{"compound": "Mg2PbSnS4", "space_group": "P2/m", "method": "DFT (PBEsol)", "E_form [eV per atom]": -0.94}
{"compound": "Zn6S5O", "space_group": "Pm, monoclinic", "method": "r²SCAN50+SOC", "computed band gap E_g [eV]": 4.84}
{"compound": "Cs4BaSr3Bi4", "space_group": "I-42m, tetragonal", "system": "-0.8% isotropic strain within the (001) plane", "method": "PET-OMat-S (machine-learned potential)", "remark": "without LO-TO splitting", "ω_max(Γ) [cm⁻¹]": 127}
{"compound": "Sc2GaSi2", "space_group": "P4/mbm", "method": "PET-OMat-S (machine-learned potential)", "Hill-averaged shear modulus G_H [GPa]": 31.63, "E_VRH [GPa]": 84.87, "C11 [GPa]": 98.66, "C12 [GPa]": 91.09, "C13 [GPa]": 65.67, "C33 [GPa]": 168.2}